Calculations on Pd3PbSe4 in Pmmm with GGA-PBE yield a heat of formation of -0.2 eV atom⁻¹.

Calculations on HfWO5 in Pmn21 with WC yield a heat of formation of -2.7 eV atom⁻¹.

With r²SCAN, we obtain for CdPbTe2 in P3m1 a heat of formation of -0.4 eV atom⁻¹.

Calculations on MgPtAs2 in R3m with GGA-PBE yield a heat of formation of -0.1 eV atom⁻¹.

With revPBE, we obtain for ZnNiO2 in Cm (remark: not the ground state; doubtful: it includes the strain energy of another functional's geometry) a heat of formation of -0.8 eV atom⁻¹.

With DFT-LDA, we obtain for LiCaF3 in Pm-3m a heat of formation of -3.6 eV atom⁻¹.

Calculations on InYCa2Te5 in P2_1 with GGA-PBE yield a heat of formation of -1.1 eV atom⁻¹.

With PBEsol+D3, we obtain for Cd3Sn5O8 in P4mm (remark: doubtful: it includes the strain energy of another functional's geometry) a heat of formation of -1.2 eV atom⁻¹.

Calculations on Hg2STe in R-3m with PET-OMat-S (machine-learned potential) yield a heat of formation of 0.0 eV atom⁻¹.

With vdW-DF-cx, we obtain for CdCl2-type nickel(II) chloride a heat of formation of -0.8 eV atom⁻¹. When it is measured, the formation enthalpy is -73 kcal/mol, or -1.06 eV/atom (298 K).

With GGA-PBEsol, we obtain for Co2RhIr in P2/m a heat of formation of 0.3 eV atom⁻¹.

With LAK, we obtain for Al3B5N4P4 in Cm (remark: doubtful: it includes the strain energy of another functional's geometry) a heat of formation of -0.4 eV atom⁻¹.

With DFT-LDA, we obtain for ReVMo2S8 in P-6m2 (remark: doubtful: it includes the strain energy of another functional's geometry) a heat of formation of -1.0 eV atom⁻¹.

Calculations on Al3PBiSb in P3m1 with DFT-LDA (remark: doubtful: it includes the strain energy of another functional's geometry) yield a heat of formation of -0.1 eV atom⁻¹.

With r²SCAN, we obtain for SnZnSSe in P4/mmm a heat of formation of -0.4 eV atom⁻¹.

With GGA-PBEsol, we obtain for Fe5Co6Pt2Ni in P4mm a heat of formation of 0.0 eV atom⁻¹.